At the r2SCAN meta-GGA level, Fe5Si3 (#65) shows a magnetic moment of 0.51 μ_B/atom. Experimentally, Fe5Si3 (D8_8 (Mn5Si3 type), P63/mcm) has a saturation moment per atom of 0.606 μB (0 K). At the r2SCAN meta-GGA level, FeRaLiF6 (11-20) (#149) (5.3-Å-thick slab) shows a conduction band minimum below the vacuum level of 4.36 eV. According to r2SCAN+SOC, the (11-20) surface of LaZnSi (P-6m2) (23.0 Å film) has a DOS within ~0.2 eV of EF of 0.721 states/eV per atom. According to vdW-DF-C09, a sheet of LiCrBr4 (P2/m) (1 layer) has a magnetic moment of 0.50 μ_B/atom. According to GGA-PBEsol, InSr2 (#157) has a DOS within ~0.4 eV of EF of 0.944 states/eV per atom. According to DFT-LDA, Sn3GeSe4S4 (P1) has an effective mass of electrons of 0.25 mₑ. At the PET-OMAD-S (machine-learned potential) level, In2AlBSb4 (Cm) shows a formation energy per atom of 0.17 eV atom⁻¹. According to GGA-PBEsol, Pt8Mo (#139) has a formation energy per atom of -0.19 eV atom⁻¹. According to DFT-LDA, the (110) surface of Rh4CoNi5 (C2/m) (10.5 Å film) (remark: doubtful: it includes the strain energy of another functional's geometry) has a γ_surf of 3.19 J/m2. According to HSE06 hybrid DFT, Ni3Ta2 (110) (#129) (8.9-Å-thick slab) has a DOS within ~0.2 eV of EF of 0.427 states/eV per atom. At the HSE03 level, Rh4Zr3Mg (11-20) (#166) (6.8-Å-thick slab) shows a calculated energy gap of 0.00 eV. According to MGGAC, BaGaTaO5 (C2/c) has a hole conductivity effective mass (directional harmonic mean) of 2.788 mₑ. According to r2SCAN meta-GGA, Nb2YO6 (#12) has a DOS within ~0.2 eV of EF of 0.439 states/eV per atom. At the MACE-MPA-0 (machine-learned potential) level, CaWO4 (I41/a) shows a C44 of 14.42 GPa, a ν (Hill average) of 0.412, an aggregate compressional wave velocity VP of 3.850 km/s, a vt (polycrystal) of 1.487 km/s and a Debye temperature (elastic) of 209.7 K. In experiments on it, the C44 is 33.7 GPa (scheelite, single crystal, 298 K), the Poisson's ratio is 0.29, the longitudinal speed of sound is 4.616 km/s (tetragonal, 293 K, Hill average of measured adiabatic single-crystal elastic constants), the transverse speed of sound is 2.472 km/s (tetragonal, 293 K, Hill average of measured adiabatic single-crystal elastic constants) and the Debye temperature is 355 K. At the SCAN level, the point defect Sb_W (site 2 of 3) in W3V2N5 (#8) (sublattice concentration 1/9) shows a DOS within ~0.4 eV of EF of 0.237 states/eV per atom. At the r2SCAN+SOC level, the point defect Cl_C (site 4 of 7) in NbTa3Hf3C7 (#1) (sublattice concentration 1/14) shows a DOS within ~0.4 eV of EF of 0.282 states/eV per atom. According to HSE06 hybrid DFT, LuNbO4 (C2/m) has a volume of 14.8 Å³/atom. According to PET-OMat-S (machine-learned potential), ZnCaSr4 (#123) has a C44 of 10.65 GPa, a ν (Hill average) of 0.249, an aggregate compressional wave velocity VP of 3.046 km/s, a vt (polycrystal) of 1.761 km/s and a Debye temperature (elastic) of 164.9 K. According to HSE06 hybrid DFT, S substituting for O (next to 2 Al and 1 Ti) in β-Al2TiO5 (Cmcm) (1 in 30) has a substitutional energy of 4.70 eV. At the vdW-DF level, Sn3Ti5 (#193) shows a DOS within ~0.4 eV of EF of 0.955 states/eV per atom. According to r2SCAN meta-GGA, Hf5CdSi4 (P1) (close pair) (remark: doubtful) has an E_int of the pair (< 0 for attraction) of 1.486 eV. At the r2SCAN meta-GGA level, the point defect Zr_Bi in a sheet of Bi2MgTe4 (sublattice concentration 1/8) shows a maximum spin magnetic moment on a single atom of 0.434 μB. According to GGA-PBEsol, Pb substituting for In in Au3In3Sb (R-3) (1 in 12) has a lattice constant a of 8.275 angstrom, a unit cell dimension c of 16.98 angstrom, a doped-site bond distance d_avg, averaged over the 5 nearest neighbours of 3.043 angstrom and a per-atom volume change ΔV/V0 of 0.429 %. At the HISS level, YHOS (010) (#11) (3.9-Å-thick slab) shows a conduction band minimum below the vacuum level of 1.40 eV. According to GGA-PBEsol, the neutral point defect Hf_Au in AuNbHf (#129) (24-atom supercell, referenced to the pure elements) has an E_form of 1.82 eV. At the GGA-PBEsol level, the neutral point defect V_Mg in Mg4SrGe3 (#123) (32-atom host supercell) shows a DOS within ~0.4 eV of EF of 0.233 states/eV per atom. At the GGA-PBEsol level, Al2MoNb3C2 (11-20) (#156) (6.1-Å-thick slab) shows a γ_surf of 2.87 J/m2. At the optB88-vdW level, a neutral C interstitial in Mg3Y3IrAgCu (P3) (27-atom cell) shows a DOS within ~0.4 eV of EF of 0.688 states/eV per atom. According to GGA-PBEsol, the (101) surface of LaNi4Ge2 (I4/mcm) (5.2 Å film) has a γ_surf of 1.44 J/m2. At the PET-OMat-S+D3(BJ) (machine-learned potential) level, the point defect Cl_S in In6Se5S (#156) (sublattice concentration 1/4) shows a substitutional energy of -0.03 eV. According to SevenNet-l3i5 (machine-learned potential), the neutral point defect Li_i in GaLaOSe2 (#29) (40-atom supercell, referenced to the pure elements) has an E_form of -1.12 eV. At the GGA-PBEsol level, the point defect Cd_Ag (site 2 of 2) in NbAg3Se2Te2 (#35) (sublattice concentration 1/12) shows a substitutional energy of 0.52 eV.